{"formula": "MgMn2Rh3", "sg": "P4/mmm", "xc": "MACE-MPA-0 (machine-learned potential)", "V/N [A^3/atom]": 14.5}
{"formula": "orthorhombic Ca2MgAsBi", "sg": "Cmc2_1", "xc": "PET-OMAD-S+D3(BJ) (machine-learned potential)", "incompressibility [GPa]": 42}
{"formula": "orthorhombic MnIn2TeO8", "sg": "Cmmm", "case": "Mg_In, 1 of 4 replaced", "xc": "HSE06", "calculated max. energy gap near EF [eV]": 0.980, "calculated E_gap (HOMO-LUMO) [eV]": 0.537, "total spin moment ms of the cell [μ_B]": 5, "highest spin magnetic moment among all atomic sites [μ_B]": 2.980}
{"formula": "CsLaSTe", "sg": "R3m", "case": "neutral Cs vacancy, 28-atom cell, from the pure elements", "xc": "N12", "formation energy [eV]": 2.29}
{"formula": "tetragonal zirconium titanium arsenide (ZrTiAs)", "sg": "I4/mmm", "case": "(100) face, 3.7 Å thick", "xc": "HSE06", "remark": "doubtful: it includes the strain energy of another functional's geometry", "surface energy σ [J/m²]": 2.10}
{"formula": "RhNi", "sg": "I41/amd", "case": "neutral Rh vacancy, 36-atom cell", "xc": "r²SCAN", "mean outward relaxation of the nearest neighbours around the defect [Å]": -0.042, "maximum displacement of a host atom from its unrelaxed position [Å]": 0.056}
{"formula": "HfNb3Rh12", "sg": "Im-3m", "xc": "PET-OMAD-S (machine-learned potential)", "V/N [A^3/atom]": 14.3}
{"formula": "rhombohedral silver indium selenide (AgInSe2)", "sg": "R3m", "case": "(11-20) face, 8.6 Å thick", "xc": "r²SCAN", "surface energy σ [J/m²]": 0.21}
{"formula": "rhombohedral Ti-Pd-Cu-Zn compound Ti2PdCu2Zn2", "sg": "R-3m", "case": "neutral Zn_Pd, 28-atom host supercell", "xc": "PBEsol", "D(E) averaged from about 0.4 eV below to about 0.4 eV above EF [states/eV per atom]": 0.558, "degree of spin polarisation around EF [%]": -1.38, "total spin moment ms of the cell [μ_B]": 4.217, "highest spin magnetic moment among all atomic sites [μ_B]": 0.448}
{"formula": "hexagonal Ta-Ag-Al compound Ta2AgAl3", "sg": "P6_3/mmc", "xc": "PBEsol", "softest optical mode frequency at q = 0 (negative if unstable) [cm⁻¹]": 87.70}
{"formula": "hexagonal Nb-Zn-Al compound Nb2ZnAl3", "sg": "P6_3/mmc", "case": "Ni_Zn, 1 of 6 replaced", "xc": "HSE06", "D(E) averaged from about 0.4 eV below to about 0.4 eV above EF [states/eV per atom]": 0.266}
{"formula": "tantalum nitride (Ta4N5)", "case": "(100)-oriented film, thickness: approx. 14 Å", "xc": "LDA", "electron work function [eV]": 3.13}
{"formula": "CaHf3N4", "sg": "P63/mmc", "case": "Cd substituting for Ca, 1 in 6", "xc": "r²SCAN", "D(E) averaged from about 0.4 eV below to about 0.4 eV above EF [states/eV per atom]": 0.232}
{"formula": "monoclinic cesium potassium oxide (CsKO)", "sg": "C2/m", "case": "neutral K_i, 36-atom host supercell", "xc": "r²SCAN", "calculated E_gap (HOMO-LUMO) [eV]": 0.220}
{"formula": "cubic La-Y-Ag compound LaYAg2(110)", "sg": "Fm-3m", "case": "13.0 Å thick", "xc": "HSE06", "calculated E_gap [eV]": 0.00}
{"formula": "tetragonal indium gallium aluminum phosphide (InGa2Al2P5)", "sg": "I-4m2", "xc": "r2SCAN+SOC", "calculated max. energy gap near EF [eV]": 1.634, "calculated E_gap (HOMO-LUMO) [eV]": 1.634}